Calculated properties

4H-silicon carbide [P6₃mc, hexagonal], Ir substituting for Si (Ir_Si), lowest-energy configuration for each charge state / HSE06 hybrid DFT (remark: not checked against measurements) / relaxation volume in charge state +1 with the Fermi level at the valence band maximum: 5.4 Å3 / relaxation volume in charge state +1 with the Fermi level at the conduction band minimum: 5.8 Å3 / biaxial strain coefficient of the formation energy ((001) plane, tensile strain positive) in charge state +1, Fermi energy at the valence-band maximum: -178 meV/% / slope of defect formation energy vs. tensile strain, uniaxial stress along [100], charge +1, Fermi level at the valence band edge: -70 meV/%
HfO2 [Pca21], C on O's site next to C on O's site, in its lowest form at each charge / DD-r²SCAN (remark: not checked against measurements) / relaxation volume in charge state +2 with the Fermi level at the valence band maximum: 8.5 Å3 / relaxation volume in charge state +2 with the Fermi level at the conduction band minimum: 12.2 Å3 / biaxial strain coefficient of the formation energy ((001) plane, tensile strain positive) in charge state +2, Fermi energy at the valence-band maximum: -336 meV/% / slope of defect formation energy vs. tensile strain, uniaxial stress along [100], charge +2, Fermi level at the valence band edge: -136 meV/%